compound	symmetry	system	method	result
TbTlTe2	R-3m	-	r2SCAN+rVV10	root-mean-square displacement of Tl along one axis at 298 K 0.150 Å; root-mean-square displacement of Tb along one axis at 298 K 0.100 Å; root-mean-square displacement of Te along one axis at 298 K 0.101 Å
Cu2Ba2S3	C2/m	free holes	HSE06 + SOC	peak relaxation-time-normalized power factor at room temperature 8.9 ×10¹⁰ W/(m K² s); peak relaxation-time-normalized power factor at 600 K 26 ×10¹⁰ W/(m K² s); peak relaxation-time-normalized power factor at 900 K 42 ×10¹⁰ W/(m K² s)